Calculated properties

r2SCAN predicts that Re3Co in P63/mmc has a ρ$_{calc}$ of 18.93 g/cm3, an energy above the lowest-energy combination of other phases of -9 meV/atom, an atomisation energy per atom of 6.85 eV/atom and a Fermi-level density of states of 0.68 per eV per atom.

HSE06 gives BaZn$_{2}$O$_{3}$ in No. 36 a computed band-gap energy of 3.55 eV.

r2SCAN predicts that KLiBeH$_{4}$ in No. 173 has a shear modulus of 13 GPa and a Young's modulus of 34 GPa.

HSE06 predicts that SeS$_{7}$ in No. 15 has a computed lowest direct bandgap of 2.98 eV.

r2SCAN+rVV10 gives Ag2CuVTe4 in P-42m a formation energy from the elements of -0.20 eV/atom.

HSE06 predicts that Rb$_{2}$LiTlF$_{6}$ in No. 225 has a computed band-gap energy of 5.50 eV.

r2SCAN predicts that Ti$_{2}$Sn$_{3}$ in No. 64 has a ρ$_{calc}$ of 7.17 g/cm3, an energy above the lowest-energy combination of other phases of -12 meV/atom, an atomisation energy per atom of 4.13 eV/atom and a Fermi-level density of states of 0.39 per eV per atom.

r2SCAN gives ScPd$_{15}$Pb$_{4}$ in No. 123 a formation energy from the elements of -0.42 eV/atom.